DFT results

1. bare, unpassivated NiSi(010) (space group No. 62, Pnma setting, b shortest), Ni atom (in C3NiO3; bonded to 3 C, and to Si and 2 Ni of the surface) of reacted Ni(CO)4 (split into C3NiO3 (on Ni and Si) and CO (on Ni)), surface coverage 0.89 nm⁻²: PBEsol ΔSCF on r2SCAN+rVV10 geometries (remark: its lab check passed, but had no case like this; the thin slab distorts; the surface is metastable, as it has a lower form; its calibration, in a metal, may not carry over; other products may be lower; less sure for a transition metal in a compound) Ni 2p3/2 binding energy (referenced to the Fermi level, calibrated to one measured line) 854.15 eV
2. bare NiAl(110), surface Ni atom (bonded to H, 6 Al and 4 Ni; 0.2 Å below the adsorbate-free surface's top heavy atom; one of 2 alike) beside reacted SiH(NMe2)3 (split into C6H18N3Si (on Al and Ni) and H (on Ni)), coverage 1.08 per nm²: r2SCAN ΔSCF on r2SCAN+rVV10 geometries (remark: its lab check passed, but had no case like this; other products may be lower) Ni 2p3/2 binding energy (referenced to the Fermi level, calibrated to one measured line) 852.74 eV, binding energy offset of the nickel 2p3/2 photoemission peak from the substrate's own peak -0.13 eV, initial-state Ni 2p3/2 chemical shift referenced to the substrate signal -0.17 eV, final-state contribution to the Ni 2p3/2 core-level shift relative to the substrate peak 0.04 eV